First-principles data

| crystal | case | method | remark | result |
|---|---|---|---|---|
| Cl-for-O substitution in amorphous In-Ga oxide with 1 In to every 1 Ga | on O site, pre-defect bond distances 2.02 Å to Ga and 2.09/2.17/2.33 Å to In | DD-PBE0 | a learned potential made the glass; not checked against measurements; one site in one model | V_O filling energy per ½Cl₂ (charge 0 vacant, +1 occupied, εF at the CBM, negative if energy is released) -0.40 eV; V_O filling energy per ½Cl₂ (charge +2 vacant, +1 occupied, εF at the CBM, negative if energy is released) -2.66 eV |
| chlorine substituting for oxygen in amorphous indium gallium zinc oxide (In:Ga:Zn = 2:3:1) | O site, d(Ga–O) = 1.84, 1.87 Å and d(In–O) = 2.07 Å in the defect-free cell | HSE06 | a learned potential made the glass; not checked against measurements; one site in one model | V_O filling energy per ½Cl₂ (charge 0 vacant, +1 occupied, εF at the CBM, negative if energy is released) -0.81 eV; V_O filling energy per ½Cl₂ (charge +2 vacant, +1 occupied, εF at the CBM, negative if energy is released) -2.40 eV |
| F_O in low-density a-InGaZnO₄ (4.75 g/cm³) | O site, d(Ga–O) = 1.83, 1.85 Å and d(Zn–O) = 1.90 Å in the defect-free cell | HISS | a learned potential made the glass; not checked against measurements; one site in one model | V_O filling energy per ½F₂ (charge 0 vacant, +1 occupied, εF at the CBM, negative if energy is released) -4.31 eV; V_O filling energy per ½F₂ (charge +2 vacant, +1 occupied, εF at the CBM, negative if energy is released) -5.70 eV |
| N on O's site in amorphous In-Ga-Zn oxide (In:Ga:Zn = 2:1:2) | at an O site originally bonded to Ga at 1.94 Å, Zn at 1.98 Å, Zn at 1.99 Å, In at 2.22 Å | HISS | a learned potential made the glass; not checked against measurements, and a related check on crystals missed; one site in one model | V_O filling energy per ½N₂ (charge 0 vacant, -1 occupied, εF at the CBM, negative if energy is released) -1.01 eV; V_O filling energy per ½N₂ (charge +2 vacant, -1 occupied, εF at the CBM, negative if energy is released) -1.73 eV |
| N-for-O substitution in amorphous In-Ga oxide with 3 In to every 1 Ga | mean across sites | HSE06 | a learned potential made the glass; not checked against measurements, and a related check on crystals missed; the sites that gave a value needn't be typical | V_O filling energy per ½N₂ (charge 0 vacant, -1 occupied, εF at the CBM, negative if energy is released) 0.47 eV |
| nitrogen substituting for oxygen in amorphous indium gallium zinc oxide (In:Ga:Zn = 3:2:1) | nearest neighbors of the original O atom: Ga (1.88 Å), Zn (1.98 Å), In (2.36 Å), In (2.58 Å) | HSE06 | a learned potential made the glass; not checked against measurements, and a related check on crystals missed; one site in one model | V_O filling energy per ½N₂ (charge 0 vacant, -1 occupied, εF at the CBM, negative if energy is released) -0.72 eV; V_O filling energy per ½N₂ (charge +2 vacant, -1 occupied, εF at the CBM, negative if energy is released) -0.72 eV |
| F-for-O substitution in amorphous Ga-Zn oxide with 1 Ga to every 1 Zn | O site, d(Ga–O) = 1.83, 1.88 Å and d(Zn–O) = 1.99 Å in the defect-free cell | HSE06 | a learned potential made the glass; not checked against measurements; one site in one model | V_O filling energy per ½F₂ (charge 0 vacant, +1 occupied, εF at the CBM, negative if energy is released) -3.90 eV; V_O filling energy per ½F₂ (charge +2 vacant, +1 occupied, εF at the CBM, negative if energy is released) -5.30 eV |
| nitrogen substituting for oxygen in amorphous indium gallium zinc oxide (In:Ga:Zn = 1:3:2) | at the oxygen site whose three bonds to gallium measured 1.87, 1.87 and 1.88 Å before defect formation | DD-PBE0 | a learned potential made the glass; not checked against measurements, and a related check on crystals missed; one site in one model | V_O filling energy per ½N₂ (charge 0 vacant, -1 occupied, εF at the CBM, negative if energy is released) -1.59 eV; V_O filling energy per ½N₂ (charge +2 vacant, -1 occupied, εF at the CBM, negative if energy is released) -3.69 eV |
| F-for-O substitution in amorphous In-Ga oxide with 2 In to every 1 Ga | O site, d(Ga–O) = 1.92, 1.94 Å and d(In–O) = 2.06 Å in the defect-free cell | DD-PBE0 | a learned potential made the glass; not checked against measurements; one site in one model; includes a lasting rearrangement of the glass | V_O filling energy per ½F₂ (charge 0 vacant, +1 occupied, εF at the CBM, negative if energy is released) -4.15 eV; V_O filling energy per ½F₂ (charge +2 vacant, +1 occupied, εF at the CBM, negative if energy is released) -3.85 eV |
| F on O's site in amorphous In-Ga-Zn oxide (In:Ga:Zn = 2:1:1) | at an O site originally bonded to Zn at 1.98 Å, In at 2.07 Å, In at 2.15 Å, In at 2.28 Å | HISS | a learned potential made the glass; not checked against measurements; one site in one model | V_O filling energy per ½F₂ (charge 0 vacant, +1 occupied, εF at the CBM, negative if energy is released) -4.16 eV; V_O filling energy per ½F₂ (charge +2 vacant, +1 occupied, εF at the CBM, negative if energy is released) -5.07 eV |